Computed values

- epsilon-FeSi (P213), -3% uniaxial strain along [001], other dimensions held: HSEsol (remark: doubtful: the step to a band edge, which was taken from another method's bands, may not hold here) theoretical Eg 1.28 eV; vs expt.: unstrained FeSi (B20, P213): band gap = 0.05 eV (at low temperature, approximate)
- monoclinic ordered Hf0.5Ti0.5PtS4 (C2/m, monoclinic): DFT-PBE theoretical Eg 0.26 eV
- ZnTiCO (R3m): DFT-PBE (remark: doubtful: the gap is so narrow that the bands may be crossed or inverted) theoretical Eg 0.02 eV
- rock-salt silver monochloride (Fm-3m, cubic), (110) in-plane biaxial strain of +3%: HSE06@PBE theoretical Eg 2.18 eV; vs expt.: unstrained AgCl (Fm-3m): band gap = 3.2 eV (298 K)